LAK on r2SCAN geometries predicts that an O atom (bonded to 2 In, 1 Ga and 1 Zn at 1.86 to 2.41 Å) in amorphous oxide with a metal composition of In:Ga:Zn = 5:1:3 (pristine, quenched model 4) (remark: such values missed their lab check; a learned potential made the glass) has a ¹⁷O quadrupole coupling constant (C_Q) of -3.52 MHz. scalar-relativistic r2SCAN predicts that an isolated neutral Fe–Nb atom pair (in the lowest electronic state located) has an energy difference ΔE between the second-lowest and lowest electronic configurations found at a separation of 0.9 Å of 0.37 eV, an energy difference ΔE between the second-lowest and lowest electronic configurations found at a separation of 1 Å of 0.37 eV, an energy difference ΔE between the second-lowest and lowest electronic configurations found at a separation of 1.1 Å of 0.30 eV, an energy difference ΔE between the second-lowest and lowest electronic configurations found at a separation of 1.2 Å of 0.10 eV, an energy difference ΔE between the second-lowest and lowest electronic configurations found at a separation of 1.3 Å of 0.06 eV and an energy difference ΔE between the second-lowest and lowest electronic configurations found at a separation of 1.4 Å of 0.01 eV. transition-state theory on ωB97M-V//r2SCAN+rVV10 gives the reaction N-H* + Hf(NMe2)4 → N-Hf(NMe2)3* + HNMe2 (Hf(NMe2)4 = tetrakis(dimethylamido)hafnium) at a full inhibitor layer of HCOOH (bound by HCOOH + NH2* → CHO2* + NH3; 4.3 per nm²) on amorphous Si3N4 with 4.3 NH2 and 4.3 NH per nm² (1.16 nm² cell, gas at 10 Pa) (remark: not checked against measurements; an unconfirmed saddle; its edge-sharing tetrahedra may be unusually reactive; one patch of a glass that a learned potential made; the separated products may be too high; the slab has a lower form; with estimated vibrations) a common logarithm of the net per-site reaction rate in s⁻¹ at 150 °C, competition from other reactions ignored of 0.1, a common logarithm of the net per-site reaction rate in s⁻¹ at 250 °C, competition from other reactions ignored of -0.8 and a common logarithm of the net per-site reaction rate in s⁻¹ at 350 °C, competition from other reactions ignored of -1.3. r2SCAN-D4/SMD//B3LYP-D4 predicts that H3O⁺-assisted hydrolysis of Si(OH)2F–OSiH3 (a cluster mimicking SiO2) at the Si–O bond in water (1 further explicit water, etchant at 1 mol/L, associative path) (remark: this method missed its lab check; a structure keeps a stray imaginary mode; with so few waters the separated reactants lie too high, so the etchant seems too reactive) has a Gibbs free energy of TS2 (Si–O bond cleavage with H transfer) relative to the separated reactants at 25 °C of 82.9 kJ mol⁻¹.